Simulation summary

We ran HSE on N on C's site next to interstitial F in 4H-SiC (space group P63mc) (4H polytype, charge +1, spin 1/2, on the quasi-cubic site of C, about Cs symmetry, nucleus: C with 4 Si at 1.87 to 1.91 Å, 2.55 Å from the atom with the most spin, mean of 2 alike) (remark: this charge is never the stable one) and found that its ¹³C hyperfine A-tensor eigenvalue closest to zero is 16.5 MHz, its A(¹³C) principal value (second largest in magnitude) is 17.2 MHz, its largest-magnitude principal component of the carbon-13 HFC tensor is 41.4 MHz and its core polarisation term of the ¹³C isotropic HFCC is -8.29 MHz.